Calculated properties

Compound	Space group	Method	Result
As4Cs6O28U5	P-1	r2SCAN	average Cs Bader charge 0.91 e; average U Bader charge 3.07 e; average As Bader charge 2.81 e; average O Bader charge -1.14 e
Li4Pt2PbSn	P-4m2	r2SCAN	atomic volume 16 Å^3/atom
Au5Rh	Cm	r2SCAN	Bader volume averaged over Rh sites 15.3 Å3; Bader volume averaged over Au sites 17.3 Å3
MgMnO6Sc2	R-3	r²SCAN+U	atomic volume 11 Å^3/atom
CdSO4	Cmcm	r2SCAN	electron effective mass m_e* along the a direction 0.42 m_0; effective mass of electrons along the crystallographic b axis 0.46 m_0; effective electron mass in the c direction 0.47 m_0
PdRhZr4	P4/mcc	r2SCAN	atomic volume 20 Å^3/atom
AgAsO4	C2/c	HSE06	calculated band gap 2.8 eV
La5N9Si3	Cmce	r2SCAN	elastic stiffness constant C11 257 GPa; elastic stiffness constant C12 86.6 GPa; elastic stiffness constant C13 66.7 GPa; elastic stiffness constant C22 247 GPa; elastic stiffness constant C23 104 GPa; elastic stiffness constant C33 281 GPa